Calculations on C6H8FNSe2 (space group P41) with r²SCAN+D3(BJ)-ATM yield a theoretical energy gap of 3.02 eV.